{"compound": "In/Pt(100), single adatom at a close-packed step", "method": "transition-state theory on r2SCAN+rVV10", "remark": "this method missed its lab check on barriers; the program warned about an electronic state", "rate per path of hopping along the step's foot (25 °C) [s⁻¹]": 250000, "rate per path of hopping along the step's foot (100 °C) [s⁻¹]": 6.8e+06, "rate per path of hopping along the step's foot (250 °C) [s⁻¹]": 2.9e+08, "rate per path of hopping along the step's foot (400 °C) [s⁻¹]": 2.3e+09}
{"compound": "a single Pd adatom at a close-packed step of Ag(100)", "method": "r2SCAN+rVV10", "distance to the nearest Ag atom (at the step's foot) [Å]": 2.66, "Bader charge (at the step's foot) [e]": -0.23, "magnitude of its Hirshfeld spin moment (at the step's foot) [μB]": 0.00}